DFT results

We ran r2SCAN+rVV10 on a freestanding Hf$_{0.5}$Zr$_{0.5}$O$_{2}$ membrane with (011) faces and 8 cation layers, derived from the polar oIII polymorph (Pca2_1) ([001] polar axis, Hf and Zr on alternating atomic planes, H$_{2}$O adsorbed on both surfaces at 4 per 37 Å² each) (remark: this method missed its lab check; includes the effect of the field from its faces' net charge; the bare film is only metastable) and found that its energy change from the bare film (per H2O taken up, negative if favorable) is -1.370 eV.
When a free-standing (112) slab of tetragonal (P42/nmc) ZrO$_{2}$ with 8 cation layers (indexing cell: 3.6 × 3.6 × 5.2 Å, surface substitution: 3 O by 2 N, substitutions per face: 1 per 37 Å² cell) is calculated with PBEsol on r2SCAN+rVV10 geometries (remark: not checked against measurements; the bare film is only metastable; it may have no barrier to the lower form; only metastable), the energy change from the bare film (per 3 O replaced by 2 N, taking up NH3 and giving off H2O, negative if favorable) is 3.879 eV.
We ran one-shot HSE06 on r2SCAN+rVV10 orbitals and geometries on a free-standing (100) film of 6 cation layers cut from polar orthorhombic (Pca21) HfO2 (polar axis c, with 2 HCl taken up on each face per 25 Å² cell) (remark: not checked against measurements; the bare film is only metastable) and found that its energy change from the bare film (per HCl taken up, negative if favorable) is -1.138 eV.